{"compound": "K₂PdTeSe", "space_group": "Imm2, #44", "method": "HSE06 with spin-orbit coupling", "overall share of the valence edge's spins on one axis in HSE06 [%]": 99, "valley splitting of the valence edge in HSE06 [meV]": 0.000, "share of Rashba's pattern in the valence edge's spins in HSE06 [%]": 57}